Simulation summary

According to binary-encounter-Bethe (BEB) theory on Hartree-Fock orbitals with an ωB97M-V threshold, gaseous SiHFBr2 (name: dibromofluorosilane) (remark: not checked against measurements) has an electron-impact ionization rate coefficient (Maxwellian electrons, kT = 2 eV) of 2e-16 m³/s, an electron-impact ionization rate coefficient (Maxwellian electrons, kT = 3 eV) of 1.9e-15 m³/s, an electron-impact ionization rate coefficient (Maxwellian electrons, kT = 5 eV) of 1.4e-14 m³/s and an electron-impact ionization rate coefficient (Maxwellian electrons, kT = 10 eV) of 7.7e-14 m³/s. According to r2SCAN+rVV10, Ba-doped SrTiO3 perovskite (1 Ba replacing Sr per 4 f.u.) ((111) film at +2% biaxial strain, space group Pm, pseudocubic axes a ≤ b ≤ c) (remark: not checked against measurements; for one orientation of the dopants; omits the quantum motion that keeps real SrTiO3 non-polar; includes local shifts around the defects) has a mean polar displacement of Ti along a of 0.104 Å, a mean polar displacement of Ti along b of 0.093 Å and a mean polar displacement of Ti along c of 0.093 Å. At the HISS + one-dimensional multiphonon theory with HSE06 coupling level, a defect pair of sulfur on a lattice site and a carbon interstitial in diamond cubic Si (#227) (total magnetic moment 1 μB for q = +1 and 0 μB for q = 0) (remark: the same atoms are lower as another defect; such values missed their lab check badly, and real capture can be far faster) shows a direct multiphonon capture cross-section at 300 K (hole capture at charge 0) of 2.7e-15 cm². According to transition-state theory on r2SCAN+rVV10, the reaction O-[C5H13O2Si]* + Mo(NtBu)2(NMe2)2 → O-Mo(NtBu)2(NMe2)* + [C5H13O2Si]NMe2 (Mo(NtBu)2(NMe2)2 = bis(tert-butylimido)bis(dimethylamido)molybdenum) at a full inhibitor layer of trimethoxy(propyl)silane (bound by Si(nPr)(OMe)3 + H* → SiC5H13O2* + CH4O; 2.8 per nm²), less one molecule per cell, on amorphous SiO2 film surface with an areal OH density of 4.1/nm² (in-plane cell area 1.45 nm², pressure of the gas 10 Pa) (remark: not checked against measurements; an unconfirmed saddle; one patch of a glass that a learned potential made; the slab has a lower form; with estimated vibrations) has a log10 of the prefactor of the reaction from the adsorbed state in s⁻¹ (250 °C) of 9.9 and a log10 of the rate constant of the reaction from the adsorbed state in s⁻¹ (250 °C) of -12.2. At the LC-ωPBE level, a Si dangling bond (backed by two Si and one Ge, a centre of the Pb family) near the interface of SiO2 on strained Si0.5Ge0.5(001), lattice-matched in-plane to Si (0.9 Å into the Si0.5Ge0.5 from interface 1, total charge 0, reaction: Si• + H2 → Si-H + H) (remark: one path at one site in one model; the released atom ends up bonded, not free; the reactants have a lower arrangement; the same calculation in HSE06 missed its lab check) shows an energy of the initial state relative to the neutral dangling bond alone and H2 in the gas of 0.12 eV. At the r2SCAN-D4//ωB97X-D3(BJ) level, the gas-phase dissociation Ga(CH2SiMe3)Cl2 → Ga(CH2SiMe3)Cl + Cl (remark: not checked against measurements) shows a bond dissociation energy at 0 K of 4.33 eV. At the a mean-field microkinetic model on optB88-vdW//rev-vdW-DF2 (worse than guessing on published processes) level, thermal ALD of Al3Ti on Al-terminated Al3Ti(110) from Ti(C6H6)2, then Al(CH3)3 (doses: 10 Pa for 2 s then 100 Pa for 10 s, with 5 s purges) (remark: this model missed its lab check; the model has no sink for the precursor's carbon, so any that stays limits growth; saturation is unsure, as dense layers rebuild the surface; no growth of Al3Ti, with solid C favoured; that may be false, as this functional puts deposition too far uphill) shows a net Al growth per cycle (200 °C) of 0.00 atoms/nm² and a net Ti growth per cycle (200 °C) of 0.00 atoms/nm². At the HSE level, cubic Li2AgSn (#216) (remark: not checked against measurements) shows a ballistic conductance per area (across the (001) plane) of 0.612 ×10¹⁵ S/m², a ballistic conductance per area (across the (110) plane) of 0.611 ×10¹⁵ S/m², a ballistic conductance per area (across the (111) plane) of 0.626 ×10¹⁵ S/m² and a ballistic conductance per area (mean over all planes) of 0.617 ×10¹⁵ S/m². According to HSE, regular O atom near the a-Al2O3/a-InGaZn4O7 interface (0.1 Å into the amorphous Al2O3 from interface 1, total charge +1, reaction: O-H → H on another O, sought towards the channel's middle) (remark: one path at one site in one model; not checked against measurements) has a forward barrier of 0.30 eV, a reverse barrier of 0.38 eV and a reaction energy (final less initial state) of -0.08 eV. At the LAK on r2SCAN geometries level, a Zn atom (bonded to 4 O at 1.90 to 2.05 Å) in amorphous In-Ga-Zn oxide (In:Ga:Zn = 2:1:3) (defect-free, quenched sample 2) (remark: such values missed their lab check; a learned potential made the glass) shows a quadrupole coupling C_Q of ⁶⁷Zn of -22.0 MHz. According to r²SCAN, an O atom (neighbours Ga at 1.82 Å (which has 3 O), Zn at 1.88 Å (4 O), Zn at 1.93 Å (4 O); 3.35 Å from the defect) at an O vacancy (charge +1; the missing O was bonded to 2 Ga and 1 Zn; nearest metals Ga at 1.8 Å, Zn at 2.1 Å, Ga at 2.6 Å, Zn at 3.2 Å and Ga at 3.5 Å) in amorphous Ga-Zn-O with Ga:Zn = 1:1 (remark: not checked against measurements; a learned potential made the glass; this form is never the stable one in HSE06) has an isotropic ¹⁷O hyperfine coupling of -49.3 MHz, a principal ¹⁷O hyperfine value (smallest in size) of -37.2 MHz, a principal ¹⁷O hyperfine value (middle in size) of -37.8 MHz and a principal ¹⁷O hyperfine value (largest in size) of -73.0 MHz. According to transition-state theory on optB88-vdW//r2SCAN+rVV10, the reaction [C6H13S]* + HfCp(NMe2)3 → NMe2* + [C6H13S]Hf(C5H5)(NMe2)2 (HfCp(NMe2)3 = (cyclopentadienyl)tris(dimethylamido)hafnium) at a full inhibitor layer of hexanethiol (bound by HexSH → C6H13S* + ½ H2; 6.1 per nm²), less one molecule per cell, on clean Cu(111) surface (in-plane cell area 1.48 nm², pressure of the gas 10 Pa) (remark: not checked against measurements; a lower path may exist; a surface atom is drawn up, over an unknown barrier; an inhibitor lifts off the surface, over an unknown barrier; from a constrained structure, not a true saddle; the final products' energy is unknown; with estimated vibrations) has a log10 of the net rate per site in s⁻¹, ignoring competing reactions (150 °C) of -59.0, a log10 of the net rate per site in s⁻¹, ignoring competing reactions (250 °C) of -48.2 and a log10 of the net rate per site in s⁻¹, ignoring competing reactions (350 °C) of -40.8. At the HSE06-D3(BJ)//r2SCAN+rVV10 level, the reaction [C4H9O3P]H* + HfI4 → [C4H9O3P]HfI3* + HI at a full inhibitor layer of butylphosphonic acid (bound by BuPO3H2 + OH* → PC4H10O3* + H2O; 3.3 per nm²), less one molecule per cell, on amorphous HfO2 with 6.7 OH per nm² (1.19 nm² cell) (remark: not checked against measurements; one patch of a glass that a learned potential made) shows a transition-state energy (relative to the separated reactants) of -0.97 eV, an activation barrier (from the adsorbed state) of 1.06 eV, a reaction energy (from the separated reactants to the adsorbed products) of -2.37 eV and a reaction energy (from the separated reactants to the separated products) of -1.50 eV. At the ωB97M-V//ωB97X-D3(BJ) level, gaseous Re(CH3)F5 shows a ground-state spin multiplicity of 2. According to r²SCAN, germanium on an indium site at an I1-type (0001) stacking fault in hexagonal InN (#186) (q = +1) has a Bader charge of Ge (on the site nearest the fault plane) of 2.01 e, a distance from Ge to its nearest atom (on the site nearest the fault plane) of 1.914 Å, a Bader charge of Ge (far from the fault) of 2.02 e and a distance from Ge to its nearest atom (far from the fault) of 1.913 Å. At the HSE level, O interstitial in 5:1:3 (In:Ga:Zn) amorphous In-Ga-Zn oxide (at a site where it rests at charge 0 as a peroxide ion, with O bonded to In at 2.17 Å, In at 2.21 Å, and O bonded to Zn at 2.00 Å, Zn at 2.07 Å, Zn at 2.19 Å) (remark: a learned potential made the glass; not checked against measurements, and a related check on crystals missed; the RPA puts such levels lower in energy; one site in one model) shows a transition level below conduction band (0/-2) of 0.92 eV. At the RPBE level, the Σ3 (112)[1-10] symmetric tilt grain boundary in fcc Ir (remark: the same calculation in r2SCAN missed its lab check) shows a grain boundary energy of 0.906 J/m². At the LAK on r2SCAN geometries level, a Ga atom (bonded to 5 O; 2.93 Å from the defect) at an O vacancy holding one H (charge +1; as H on metal; the missing O was bonded to 3 Ga and 1 Zn; nearest metals Ga at 1.8 Å, Ga at 2.2 Å, Ga at 2.3 Å, Zn at 2.3 Å and Ga at 2.9 Å) in a-In–Ga–Zn–O with cation ratio In:Ga:Zn = 1:3:2 (remark: such values missed their lab check; a learned potential made the glass) shows a quadrupole coupling C_Q of ⁷¹Ga of -21.7 MHz. At the HSE level, a near-interface O vacancy in SiO2/4H-SiC(1-100) (layer: amorphous SiO2, distance from interface 2: 1.2 Å, bonded atoms: 2 Si) (remark: one site in one model; a metastable level; this method missed its lab check) shows a transition level above valence band of amorphous SiO2 (+1/0) of 2.53 eV and a transition level below conduction band of amorphous SiO2 (+1/0) of 4.94 eV. At the r²SCAN level, an O atom (bonded to 3 In and 1 Zn; 2.16 Å from the defect) at interstitial H (charge +1; as a hydroxyl; nearest metals Zn at 2.3 Å, Zn at 2.5 Å, Zn at 2.5 Å, In at 2.6 Å and In at 2.7 Å) in amorphous In-Ga-Zn oxide (In:Ga:Zn = 3:1:2) (remark: such values missed their lab check; a learned potential made the glass; the sign means little, as η is near 1) shows a quadrupole coupling C_Q of ¹⁷O of -2.66 MHz and a field-gradient asymmetry η of 0.96. According to LAK on r2SCAN geometries, an O atom (bonded to 1 In, 1 Ga and 1 Zn; 2.86 Å from the defect) at an O vacancy (charge +2; the missing O was bonded to 2 Ga and 1 Zn; nearest metals Ga at 1.8 Å, Zn at 2.0 Å, Ga at 2.1 Å, Ga at 3.3 Å and Ga at 3.7 Å) in low-density amorphous InGaZnO4 (5.53 g/cm³) (remark: such values missed their lab check; a learned potential made the glass) has a quadrupole coupling C_Q of ¹⁷O of 3.96 MHz. At the optB88-vdW//rev-vdW-DF2 level, the elementary step (CH3)3CNH2* → CH3C(CH2)(CH3)NH2* + H* on NH-covered Rh(111) with 7.9 preadsorbed NH per nm² (periodic surface cell of 1.01 square nanometres) (remark: the same calculation in rev-vdW-DF2 missed its lab check on clean surfaces' barriers; the layer rearranges into a higher form than its reference, and a lower one may exist) shows an activation barrier from the adsorbed reactant of 1.80 eV and an energy of the transition state relative to the gas-phase reactant of 1.13 eV. At the ωB97X-D3(BJ) level, gaseous CFCl2Br (name: bromodichlorofluoromethane) shows a C-F distance of 1.342 Å, a C-Cl distance (center to ligand) of 1.755 Å, a C-Br distance of 1.928 Å, a Br-C-Cl angle of 110 degrees, a Br-C-F angle of 108 degrees and a Cl-C-Cl angle of 111 degrees. At the HSE06-D3(BJ)//r2SCAN+rVV10 level, the reaction Ru(C5H5)(C5H4)* + H2 → RuH(C5H4)* + CpH on Cu2O(100) with 5.6 bridging OH per nm² (a model of copper's native oxide), carrying the product of RuCp2 → C10H9Ru* + H* (by C-H scission, and then H2O leaves to the gas, taking the surface's OH with it) (1.43 nm² cell) (remark: not checked against measurements; its electronic state is in doubt; the precursor's own reaction is doubtful) shows a reaction energy (from the separated reactants to the separated products) of 2.72 eV and a desorption energy of the gaseous product of 1.41 eV. At the scalar-relativistic LDA level, the N–Cd pair (neutral atoms, isolated) (lowest-lying state found, central collision (b = 0), energy in the centre-of-mass frame) (remark: not checked against measurements) shows a distance of closest approach (at 1 eV) of 1.662 Å, a distance of closest approach (at 3 eV) of 1.522 Å, a distance of closest approach (at 10 eV) of 1.322 Å, a distance of closest approach (at 30 eV) of 1.103 Å, a distance of closest approach (at 100 eV) of 0.850 Å and a distance of closest approach (at 300 eV) of 0.642 Å. According to r2SCAN+rVV10, interstitial O at the coincidence interface of Si-terminated CoSi2(111) with two sheets of graphene (most stable site, one solute atom per 1.10 nm², matched at 3:7 surface cells, rotated by 10.9°, graphene strained by 0.1% and 0.1%) (remark: an idealized interface, with no sites tried inside the graphene) has a shortest O-Si distance from the solute of 1.61 Å, a shortest O-Co distance from the solute of 1.91 Å, a Bader charge of the O solute of -1.40 e and a Voronoi volume of the O solute of 15.9 Å³. According to r²SCAN, a regular Si-O bond near the interface of SiO2 on the polar faces of Al0.25Ga0.75N (1.6 Å into the amorphous SiO2 from interface 1, the metal face, (0001), of Al0.25Ga0.75N against SiO2, total charge 0, reaction: Si-O + H2 → Si-H + H-O) (remark: one path at one site in one model; may include a change elsewhere in the stack; not checked against measurements) has a forward barrier of 1.23 eV, a reverse barrier of 1.53 eV and a reaction energy (final less initial state) of -0.30 eV. At the optB88-vdW//rev-vdW-DF2 level, CH3CH(CH3)CH3/RuAl(100) (Al-terminated) (remark: the same calculation in rev-vdW-DF2 missed its lab check on binding energies) shows a harmonic free energy of adsorption at 10 Pa (200 °C) of 0.63 eV, a harmonic free energy of adsorption at 10 Pa (300 °C) of 0.84 eV and a harmonic free energy of adsorption at 10 Pa (400 °C) of 1.05 eV. At the r2SCAN+rVV10 level, CO on hydroxylated β-Ga2O3(010) (5.8 terminal and 5.8 bridging OH per nm²) (adsorbed without dissociation, 0.73/nm²) shows a shortest bond from adsorbate C to surface Ga of 2.43 Å and a largest change in C-O bond length on adsorption of -0.001 Å. At the rev-vdW-DF2 on r2SCAN+rVV10 geometries level, one Xe atom in borophosphosilicate glass (Si28B6P4O75, B:P:Si = 3:2:14) (remark: not checked against measurements; the glass is a bond-switching model) shows a solution energy at the lowest site (from the free gas, negative if bound, median over 5 cells) of -0.04 eV. At the r2SCAN+rVV10//rev-vdW-DF2 level, Al–Me-amd bond scission in Al(Me-amd)I2* to AlI2* + Me-amd* on the Al/Co-terminated CoAl(110) slab (Me-amd: N,N'-dimethylacetamidinate) (remark: this method puts whole depositions too far uphill; an adsorbate has partly split; a bond is so stretched that an adsorbate may be little more than its pieces; the slab's lower magnetic state isn't used) shows a reaction energy (each species adsorbed separately) of 0.46 eV. At the GGA-PBEsol level, Co at the coincidence interface of Rh(111) with Ti-terminated TiN(111) (one solute atom per 1.00 nm², matched at 16:13 surface cells, rotated by 13.9°, TiN strained by -0.4% and -0.4%) (remark: the same calculation in r2SCAN missed its lab check; an idealized interface, with no sites tried inside the TiN; the conductor would break within itself first) shows a Rice-Wang change in the work of separation per solute atom (negative if embrittling) (solute on the TiN fracture surface) of 0.55 eV.